DFT results

At the ωB97M-V//ωB97X-D3(BJ) level, GeHF2Cl⁺ → F⁺ + GeHFCl in the gas phase (remark: not checked against measurements) shows a reaction energy for dissociation at 0 K of 10.77 eV. At the ωB97M-V//ωB97X-D3(BJ) level, the gas-phase dissociation Ti(NMe2)(OH)3⁻ → Ti(NMe2)(OH)2⁻ + OH (remark: not checked against measurements; a ground state's spin is unsure) shows a reaction energy for dissociation at 0 K of 4.91 eV. At the ωB97M-V//ωB97X-D3(BJ) level, the gas-phase dissociation CoF2Cl⁺ → CoF2⁺ + Cl (remark: not checked against measurements; a ground state's spin is unsure) shows a reaction energy for dissociation at 0 K of 1.22 eV. At the ωB97M-V//ωB97X-D3(BJ) level, SnCl3Br⁺ → Cl⁺ + SnCl2Br in the gas phase (remark: not checked against measurements) shows a reaction energy for dissociation at 0 K of 5.71 eV.